{"compound": "In₄BiAs₂Sb", "space_group": "P4̄m2", "method": "r2SCAN+D3(BJ)", "remark": "doubtful: it includes the strain energy of another functional's geometry", "ΔH_f [eV atom⁻¹]": -0.2}